At the HSE06 level, YAuSb (P63/mmc) shows a theoretical energy band gap of 0.00 eV.
According to PBEsol, V7Mn (Im-3m) has a theoretical energy band gap of 0.00 eV.